| Formula | Case | Method | Computed electronic band gap [eV] |
|---|---|---|---|
| Ba2YS3 | (10-10)-cut slab, ca. 14 Å thick, in the ordered crystal's own setting, outermost Ba sites occupied by Pb | HSE12s+SOC | 0.00 |